Calculated properties

Calculations on Hf2 Ni1 P1 (space group P21/m) with r²SCAN yield an elastic constant (C44) of 130 GPa, an elastic constant (C55) of 96.3 GPa, an elastic constant (C66) of 115 GPa, an elastic constant (C15) of -5.2 GPa, an elastic constant (C25) of 4.3 GPa and an elastic constant (C35) of -13.8 GPa. With r²SCAN, we obtain for Ag4 Al8 Ga1 (space group Pm) an elastic constant (C11) of 124 GPa, an elastic constant (C12) of 66.8 GPa, an elastic constant (C13) of 65.5 GPa, an elastic constant (C22) of 146 GPa, an elastic constant (C23) of 68.0 GPa and an elastic constant (C33) of 98.1 GPa. With r²SCAN, we obtain for Ga3 Pt1 Ru2 Sc3 (space group P-62m) an elastic constant (C11) of 191 GPa, an elastic constant (C12) of 130 GPa, an elastic constant (C13) of 115 GPa, an elastic constant (C33) of 145 GPa and an elastic constant (C44) of 53.4 GPa. With r²SCAN, we obtain for Al5 Au1 Pt1 Sr1 (space group Imm2) an elastic constant (C11) of 160 GPa, an elastic constant (C12) of 62.4 GPa, an elastic constant (C13) of 40.4 GPa, an elastic constant (C22) of 168 GPa, an elastic constant (C23) of 56.3 GPa and an elastic constant (C33) of 164 GPa. With r2SCAN+U, we obtain for Co(VO)2(PO4)2 (space group P21/c) an elastic constant (C46) of -3.8 GPa. With r²SCAN, we obtain for Cr1 Fe1 Ta2 (space group P4/mmm) an elastic constant (C11) of 343 GPa, an elastic constant (C12) of 196 GPa, an elastic constant (C13) of 143 GPa, an elastic constant (C33) of 400 GPa, an elastic constant (C44) of 71.9 GPa and an elastic constant (C66) of 149 GPa. With r²SCAN, we obtain for B3 K1 O6 Zn1 (space group P-1) an elastic constant (C11) of 82.4 GPa, an elastic constant (C12) of 43.9 GPa, an elastic constant (C13) of 44.0 GPa, an elastic constant (C22) of 88.5 GPa, an elastic constant (C23) of 46.4 GPa and an elastic constant (C33) of 113 GPa. Calculations on C1 Ni1 Pt1 Sc2 (space group P4/mmm) with r²SCAN yield an elastic constant (C11) of 257 GPa, an elastic constant (C12) of 66.3 GPa, an elastic constant (C13) of 94.4 GPa, an elastic constant (C33) of 364 GPa, an elastic constant (C44) of 50.0 GPa and an elastic constant (C66) of 63.6 GPa. Calculations on N7 Sc1 Si4 Sr1 (space group P63mc) with r²SCAN yield an elastic constant (C11) of 377 GPa, an elastic constant (C12) of 115 GPa, an elastic constant (C13) of 94.9 GPa, an elastic constant (C33) of 408 GPa and an elastic constant (C44) of 123 GPa. Calculations on elemental silicon (space group C2/m) with r²SCAN yield an elastic constant (C44) of 72.0 GPa, an elastic constant (C55) of 64.9 GPa, an elastic constant (C66) of 44.0 GPa, an elastic constant (C15) of 8.0 GPa, an elastic constant (C25) of -8.8 GPa and an elastic constant (C35) of 8.5 GPa. With r²SCAN, we obtain for Mg2 Ni1 P1 (space group Amm2) an elastic constant (C11) of 114 GPa, an elastic constant (C12) of 65.1 GPa, an elastic constant (C13) of 68.5 GPa, an elastic constant (C22) of 117 GPa, an elastic constant (C23) of 45.0 GPa and an elastic constant (C33) of 143 GPa. Calculations on C18H12F4 (space group P-1) with r2SCAN+rVV10 yield an elastic constant (C11) of 21.6 GPa, an elastic constant (C12) of 16.1 GPa, an elastic constant (C13) of 8.3 GPa, an elastic constant (C22) of 29.6 GPa, an elastic constant (C23) of 10.5 GPa and an elastic constant (C33) of 15.4 GPa.